Calculated properties

r²SCAN+U predicts that Co₂Cr₂O₇ (C2/m) has a magnetic moment per atom of 0.00 μB/atom.

r2SCAN meta-GGA gives wolframite-type FeVO₄ (P2/c) a magnetic moment per atom of 0.00 μB/atom.

vdW-DF3-opt2 gives NaCdCl₃ (R3̄m) a calculated electronic band gap of 2.81 eV.

r²SCAN+U gives RbMnFeF₆ (F4̄3m) a calculated E_g (direct) of 2.33 eV.